Calculations on the (111) surface of BiY2O (P4/nmm) with r2SCAN meta-GGA yield a work function of 3.3 eV.